Simulation summary

formula  space group  functional  shear elastic modulus [GPa]  elastic modulus (E) [GPa]
TmNiGe  Pnma  r²SCAN  68  172
Ca4As2O9  P-3c1  r²SCAN  51  135
Cd2BeTe3  Cc  r2SCAN+rVV10  20  52
MgAl2  Fd-3m  r²SCAN  36  91
K2MgO2  Ibam  r²SCAN  16  44
Ca2GeO4  P2_1/c  r²SCAN  46  119
Sc7Ir2Te2  Imm2  r²SCAN  35  93
Mg3Zn2Ga3  Pmmm  r²SCAN  23  60
Tl2MnSnTe4  I-42m  r2SCAN+rVV10  15  37
Mg6MnO8  Fm-3m  r²SCAN  114  274
scheelite-type KTcO4  I4_1/a  r²SCAN  13  33
SrMgAg2  Pnma  r²SCAN  15  39